Calculated properties

## CdZn5S4Se2 (P3m1)
PBEsol+D3(BJ) results
volume: 20.5 A^3/atom

## WCoIr (Imm2)
r2SCAN meta-GGA results
remark: without LO-TO splitting
highest optical phonon frequency at Γ: 226 1/cm

## ZrAuGaSn (P-1)
GGA-PBEsol results
lattice parameter along the a axis: 4.021 Å
cell parameter along the b axis: 4.208 Å
c: 4.449 Å
density ρ: 10.51 g/cm^3
mean NN distance: 2.910 Å
average distance from Au to its 12 nearest neighbors: 2.990 Å

## Cs3WO3F3 (R3)
r2SCAN meta-GGA results
volume: 21.6 A^3/atom

## Ru2AlCu (R-3m), with the lattice vectors of Ru2NiCu
r2SCAN+rVV10 results
mean Fermi velocity ⟨v_F⟩: 3.132 10⁵ m/s

## SrSn2S3 (I4/mmm)
r2SCAN meta-GGA results
reflectance at 589 nm: 44.35 %
refractive index at 589 nm: 4.009
Im(ñ) at 589 nm: 1.930
refractive index at 193 nm: 1.616
Im(ñ) at 193 nm: 1.519

## Sr2TiNbO6 (I4/m)
PET-OMAD-S (machine-learned potential) results
second-order elastic constant C44: 77.54 GPa
VRH Poisson's ratio: 0.275
isotropic aggregate V_P: 7.267 km s⁻¹
transverse sound velocity v_t of the polycrystalline aggregate: 4.051 km s⁻¹
Debye temperature derived from elastic moduli: 581.1 K

## CuTaAl6 (P4/mmm)
MS-PBEl results
DOS near E_F (about ±0.2 eV): 0.531 states/eV per atom